formula; symmetry; system; theory; strain normal to the (0001) plane [%]
Sb2Se2Te; R3m; -2% biaxial strain in the (0001) plane; PBE+D3(BJ); 2.147
trigonal Ge2InGaTe5; P3m1, No. 156; +1% biaxial strain parallel to (0001); rev-vdW-DF2; -1.199
rhombohedral Al2SeS; R3m, No. 160; +2.4% biaxial strain parallel to (0001); PBE+D3(BJ); -1.368
VNbCN; R3m; -0.8% biaxial strain in the (0001) plane; DFT-r2SCAN; 0.553